First-principles data

| Compound | Symmetry | Theory | Calculated bandgap [eV] |
|---|---|---|---|
| AlBN₂ | R3m | DD-RSH-CAM | 5.04 |